Task: estimate the LAK on r²SCAN geometries result for an O atom (bonded to 3 In; 3.86 Å from the defect) at an O vacancy (charge 0; the missing O was bonded to 3 In; nearest metals In at 1.9 Å, In at 2.4 Å, In at 3.1 Å, In at 3.7 Å and In at 3.8 Å) in In2O3 (amorphous) (remark: such values missed their lab check; a learned potential made the glass; the structure isn't a minimum in HSE06; it may ionize in a larger cell; includes a lasting rearrangement of the glass).
Answer: ¹⁷O C_Q 3.58 MHz

Task: estimate the r²SCAN+rVV10//PBE0-D3(BJ) result for the gas-phase reaction Al(dmap)Cl2 → Al(CH3N(CH2)CH3)Cl2 + CH3CHO (dmap: 1-dimethylamino-2-propoxide) (remark: the same calculation in ωB97M-V missed its lab check on main-group barriers; the saddle lies below the separated products).
Answer: ΔH‡ at 298 K for one step 247.0 kJ mol⁻¹

Q: What does r²SCAN+rVV10 give for the reaction Si-O + HF → Si-F + H-O of one molecule with one Si-O bond in amorphous SiO2 (densified) (TS for attack on Si with 4 O ligands, at one bond of length 1.65 Å selected for a low transition state, leaving O attached to 2 Si at 123° relative to the bond) (remark: the glass is a bond-switching model)?
A: The imaginary vibrational frequency with the remaining glass atoms frozen is 320 cm^-1, the Si(attacked)–O(leaving) distance is 1.79 Å, the distance between the attacked Si and the F of the molecule is 1.94 Å, the separation of the migrating hydrogen from the molecule-derived fluorine is 1.03 Å and the O(leaving)–H(transferred) distance is 1.43 Å.

Q: What does r2SCAN give for a substitutional Mo impurity (Mo_Ta) in bcc tantalum (remark: the same calculation in PBEsol missed its lab check)?
A: The one third of the trace of the isotropic elastic dipole tensor, Tr(P)/3 (positive if the defect expands the lattice) is -3.4 eV.

Q: What does r2SCAN give for wurtzite ZnO with Na on 4.17% of the cation sites and Sc on 4.17% of the cation sites (stress-free, one quasi-random Zn44Na2Sc2O48 cell, single domain) (remark: not checked against measurements)?
A: The stress-form piezoelectric constant (e33) is 1.36 C/m², the stress-form piezoelectric constant (e31) is -0.61 C/m², the stress-form piezoelectric constant (e15) is -0.46 C/m² and the effective piezoelectric stress coefficient e31,f of a clamped film is -1.37 C/m².

Q: What does r²SCAN+rVV10//rev-vdW-DF2 give for orthorhombic BRh2 [Pnma] (remark: not checked against measurements)?
A: The formation energy per atom is -0.23 eV/atom.

Q: What does LAK + Boltzmann transport give for hcp Ru(11-20) capped with a thin melt-quenched TiN layer (areal atomic density of layer 45 nm⁻², 2 samples averaged, 80 Å² periodic surface cell) (remark: the same calculation in r2SCAN missed its lab check; a learned potential made the layer; so thin a layer can crystallize, which makes the result depend on the cell)?
A: The diffusivity of surface scattering, 1 - p (0 if perfectly specular) is 0.685, the ⟨Δρ·d⟩ per surface, average over current directions, thick film is 5.26 μΩ cm nm, the surface-scattering contribution to the resistivity–thickness product per surface, thick-film limit, current along [0001] is 3.02 μΩ cm nm and the surface-scattering contribution to the resistivity–thickness product per surface, thick-film limit, current along [1-100] is 7.50 μΩ cm nm.

Task: estimate the transition-state theory on optB88-vdW//r²SCAN+rVV10 (no better than guessing on published processes) result for the initial uptake of RuO4 after the inhibitor butyl(dimethylamino)dimethylsilane (100 Pa; a full layer wherever it stays) on bare Ru(0001) surface relative to amorphous SiO2 with 4.1 OH nm⁻² (precursor pressure at the surface 10 Pa) (remark: r2SCAN+rVV10 missed its lab check on sticking probabilities; first steps on ideal surfaces, not a film's selectivity; one patch of a glass that a learned potential made; the limits are for a further step that takes 1 s or no time; the slab has a lower form; this approach missed its lab check on selectivity; uptake on Ru(0001) may be too high; uptake on SiO2 may be too high).
Answer: lower limit of log_10[R_uptake(Ru(0001))/R_uptake(SiO2)] at 350 °C 5.9 and upper limit of log10 of the uptake rate on Ru(0001) over that on SiO2 at 350 °C 8.7

Q: What does r²SCAN+rVV10 give for H2O2 adsorbed on Si0.5Ge0.5(100)-(2×1), with one H on each dimer atom (coverage 0.82 per nm², intact) (remark: one random arrangement of the alloy; at best metastable, as a reacted form is lower in r2SCAN+rVV10)?
A: The surface deformation energy is 0.01 eV, the E_def(adsorbate) is 0.00 eV, the interaction energy between the deformed adsorbate and the deformed surface is -0.32 eV, the adsorption energy contribution from nonlocal vdW correlation is -0.14 eV, the ΔE_ZPE on adsorption is 0.03 eV and the harmonic wavenumber of the highest-frequency adsorbate mode is 3660 cm^-1.

Task: estimate the detailed balance with unit sticking on optB88-vdW//rev-vdW-DF2 result for SiI4 adspecies on the Si termination of tetragonal WSi2(112) (remark: the same calculation in rev-vdW-DF2 missed its lab check on binding energies; a pose with a barely broken bond is lower; some starts fell apart, so it may be short-lived).
Answer: log10 of the rate constant for desorption in s⁻¹ at 200 °C 7.7, log10 of the rate constant for desorption in s⁻¹ at 300 °C 9.2 and log10 of the rate constant for desorption in s⁻¹ at 400 °C 10.3

Q: What does r²SCAN ΔSCF give for C on S's site next to C on S's site in 2H-WS2 [P63/mmc] (2H polytype, at the measured lattice, charge -2, atom: W with 2 C at 2.03 Å and 4 S at 2.39 Å, 2.0 Å from the defect) (remark: such values missed their lab check, which had only other elements)?
A: The ΔE_B(W 4f) relative to the perfect crystal is -1.35 eV, the W 4f initial-state CLS vs. defect-free bulk is -1.42 eV and the final-state relaxation contribution to the W 4f BE shift from the perfect-lattice value is 0.07 eV.

Task: estimate the rev-vdW-DF2 + harmonic transition-state theory result for outward diffusion of N at the Al/Sc-terminated Al3Sc(111) surface (the most weakly bound atom of an adsorbed layer of 4.6 N atoms/nm² (4 per cell), with the others left on the surface, from its most stable site 2.15 to 4.3 Å deep to that up to 2.15 Å deep) (remark: not checked against measurements).
Answer: log₁₀(k/s⁻¹) at 200 °C 1.9, log₁₀(k/s⁻¹) at 300 °C 3.8 and log₁₀(k/s⁻¹) at 400 °C 5.2

Q: What does HSE06 on r²SCAN+rVV10 geometries give for polar orthorhombic (Pca21) HfO2 with Sc on 6.25% of the cation sites and F on 3.12% of the anion sites (stress-free, one quasi-random Hf30Sc2O62F2 cell, lowest unconstrained path found for polarization reversal in 32 formula units) (remark: not checked against measurements)?
A: The polarization switching barrier is 61.4 meV per formula unit.

Task: estimate the harmonic transition-state theory on optB88-vdW//rev-vdW-DF2 result for the reaction Ru(tmm)(CO)3* → Ru(tmm)(CO)2* + CO* on Ru(10-11) (tmm: trimethylenemethane) (remark: the same calculation in rev-vdW-DF2 missed its lab check on barriers; the saddle is mainly another motion than the bond's breaking).
Answer: log10 of the rate constant of the forward reaction in s⁻¹ at 200 °C 11.3, log10 of the rate constant of the forward reaction in s⁻¹ at 300 °C 11.6, log10 of the rate constant of the forward reaction in s⁻¹ at 400 °C 11.8, log10 of the backward rate constant in site⁻¹ s⁻¹ at 300 °C and unit coverages 2.8 and log10 of the reaction probability per incident gas molecule at 300 °C 0.0

Q: What does ωB97M-V//PBE0-D3(BJ) give for the gas-phase reaction GeCl3(NiPr2) → GeCl3(NHiPr) + propene (remark: not checked against measurements)?
A: The reaction enthalpy at 298 K is 65.3 kJ mol⁻¹, the ΔG_rxn at 298 K and 1 bar is 7 kJ mol⁻¹, the ΔG_rxn at 500 K and 1 bar is -33 kJ mol⁻¹ and the ΔG_rxn at 700 K and 1 bar is -72 kJ mol⁻¹.

Q: What does harmonic transition-state theory on r²SCAN+rVV10//rev-vdW-DF2 give for the reaction CH3CH2NHCH3* → CH3CHNHCH3* + H* on Ni/Si-terminated NiSi(111) (remark: the same calculation in rev-vdW-DF2 missed its lab check on barriers; a much lower path may exist; no saddle was found on the path)?
A: The log10 of the rate constant of the forward reaction in s⁻¹ at 200 °C is 1.3, the log10 of the rate constant of the forward reaction in s⁻¹ at 300 °C is 3.7, the log10 of the rate constant of the forward reaction in s⁻¹ at 400 °C is 5.5, the log10 of the backward rate constant in site⁻¹ s⁻¹ at 300 °C and unit coverages is -0.1 and the log10 of the reaction probability per incident gas molecule at 300 °C is 0.0.